First-principles data

When Pb3CdSeTe3 [Cm] (+1% biaxial strain in the (001) plane) is calculated with GGA-PBEsol, the electron effective mass is 0.16 m_e.